Calculated properties

Formula & Symmetry & Case & Theory & Shortest H–C bond length, q = -2 [Å] & off-center displacement of H (charge state -2) [Å] \\
\hline
carbon & #227 & substitutional H dopant & DD-RSH-CAM & 1.11 & 0.55 \\